DFT results

Calculations on the (10-11) surface plane of rhombohedral Ag2BaGa2Mg2 (R-3m) (7.8 Å slab) with GGA-PBEsol yield a surface energy of 0.99 J/m².
With r²SCAN, we obtain for the (1 0 0) surface plane of tetragonal GeLaNNi (P4/nmm) (5.7 Å slab) a surface energy of 1.46 J/m².
With PET-OMat-S (machine-learned potential), we obtain for the (10-10) surface plane of trigonal HfMnSb2 (P-3m1) (10.3 Å slab) a surface energy of 0.89 J/m².
With r²SCAN, we obtain for the (1 1 0) surface plane of tetragonal Cd2PoS (I-42d) (8.9 Å slab) a surface energy of 0.29 J/m².
With DFT-LDA, we obtain for the (1 0 0) surface plane of tetragonal NiPPd (P4/nmm) (14.3 Å slab) (remark: doubtful: it includes the strain energy of another functional's geometry) a surface energy of 1.12 J/m².
Calculations on the (1 1 0) surface plane of zinc-blende CdSe (10.8 Å slab) with r²SCAN yield a surface energy of 0.37 J/m².
With vdW-DF3-opt2, we obtain for the (10-10) surface plane of trigonal Pt3Sc2Sn (P-3m1) (4.0 Å slab) (remark: doubtful: it includes the strain energy of another functional's geometry) a surface energy of 1.44 J/m².
Calculations on the (100) surface of V7Sn (I4/mmm) (4.3 Å film) with DFT-LDA (remark: doubtful: it includes the strain energy of another functional's geometry) yield a surface energy of 2.34 J/m².